First-principles data

Task: estimate the r2SCAN+SOC result for Cu₄Ni₂Sn₃Sb₃ (space group R32, #155).
Answer: DOS within ~0.4 eV of EF 0.385 states/eV per atom

Task: estimate the HSE06 result for HfSi₃C₄ (space group Amm2, #38) (cell parameters taken from TiSi₃C₄).
Answer: theoretical direct gap Eg,dir 2.563 eV

Q: What does HSE06+D3(BJ) give for ReMoS₄ (space group Amm2, #38) (remark: without LO-TO splitting)?
A: The highest-frequency Γ mode without LO–TO splitting is 441 1/cm.

Task: estimate the HSE06 result for ordered Ga₀.₆Al₀.₄P₀.₂As₀.₈ (space group R3m, #160).
Answer: lowest zone-center optical phonon frequency (negative if imaginary) 49.27 1/cm

Q: What does OFR2 give for PtNi2Si4 (space group R-3m) (at 3 GPa)?
A: The mean atomic volume is 13.3 A^3/atom.

Task: estimate the PET-OMAD-S (machine-learned potential) result for ordered AgAlS₀.₅Se₁.₅ (space group C2, #5) (+1.2% strain applied along the [100] axis).
Answer: mean atomic volume 23.2 A^3/atom

Q: What does LDA give for SnCSi (space group Imm2, #44) ((001) in-plane biaxial strain of +2.4%)?
A: The DOS within ~0.2 eV of EF is 0.159 states/eV per atom, the energy difference ΔE with respect to the unstrained lattice is 10.58 meV per atom and the average of the two in-plane principal stresses (tension taken as positive) is 4.131 GPa.

Task: estimate the r²SCAN result for Mg3Zn2S3Se2 (space group R3m) (-2.25% uniaxial strain along [1-100]).
Answer: energy difference ΔE with respect to the unstrained lattice 2.421 meV per atom and uniaxial tensile stress (negative in compression) -1.480 GPa